Computed values

Cu3Ti3O8 [P4332] was studied in DFT (r2SCAN), where its V/N equals 10.7 Å³/atom.
Within DFT (r2SCAN), CaLu2ZrS6 [C2/m] is found to have a clamped-ion permittivity ε∞ computed with the r2SCAN functional of 5.69.
Within DFT (r2SCAN), W2NiPt3 [Pmmn] is found to have a V/N of 14.4 Å³/atom.
The (100) surface of Zn2SeS [P-4m2] was studied in HSE06, as a correction to r²SCAN, where its electron affinity (EA) from the HSE06 hybrid functional equals 3.77 eV and its HSE06 ionisation potential (IP) for the lowest-energy facet equals 6.46 eV.
Within DFT (r2SCAN), YZr2VO8 [I-42m] is found to have a V/N of 11.7 Å³/atom.
Within DFT (r2SCAN), Hf12TlPbGe4C6 [P-6] is found to have a rigidity modulus of 101 GPa and a tensile modulus of 248 GPa.
TaTe2 [R-3c] was studied in optB86b-vdW, where its formation energy equals -0.30 eV/atom.
Within DFT (r2SCAN), the (211) facet of Ta5Ge3 [I4/mcm] is found to have a surface energy of 2.09 J/m².
MnNi2 [I41/amd] was studied in DFT (r2SCAN), where its formation energy equals -0.19 eV/atom.
Within GW (G₀W₀@r²SCAN), ZnMoN2 [P63/mmc] (start: r²SCAN) is found to have a calculated VBM–CBM gap of 0.78 eV.
The (11-1) facet of Sc2Co3Si5 [C2/c] was studied in DFT (r2SCAN), where its surface energy equals 1.77 J/m².
Within the study of a defect (r²SCAN, against HSE06's band edges), interstitial H (H(i)) in CaTi3O7 [P21/m] is found to have an E_form (mid-gap Fermi level, growth conditions favoring the defect) of -0.07 eV.
Si2ON2 [Pbcn] was studied in DFT (r2SCAN), where its bulk elastic modulus equals 131 GPa.
Tl2GeO3 [Aem2] was studied in DFT (r2SCAN), where its V/N equals 18.9 Å³/atom.
Within r²SCAN+rVV10, the (11-2) facet of BaTeSe [Cc] (remark: may be polar) is found to have a surface energy of 0.49 J/m².
Within DFT (r2SCAN), the (011) facet of Ni4GaGe [Pmn21] (spin-restricted) is found to have a surface energy of 1.84 J/m².
The (100) facet of CuGeO3 [P21/c] was studied in r²SCAN+U, where its surface energy equals 0.62 J/m².
trigonal IrTe2 was studied in r²SCAN+rVV10, where its rigidity modulus equals 28 GPa and its tensile modulus equals 72 GPa.
Ba2O(O2) [Pbcn] was studied in DFT (r2SCAN), where its V/N equals 18.7 Å³/atom.
Within r²SCAN+U, MnAu2TeO6 [C2] is found to have a D_calc of 7.94 g/cm³ and an energy above the convex hull of competing phases of 42 meV per atom.
Ni8O7 [P-3m1] was studied in DFT (r2SCAN), where its formation energy equals -1.03 eV/atom.
Ca3(BO3)2 [R-3c] was studied in hybrid DFT (HSE06), where its calculated VBM–CBM gap equals 6.75 eV.
Within hybrid DFT (HSE06), Mn3(PO4)2 [P21/c] is found to have a calculated VBM–CBM gap of 4.69 eV.
Na2Lu4Si8PN17 [Cm] was studied in DFT (r2SCAN), where its bulk elastic modulus equals 188 GPa.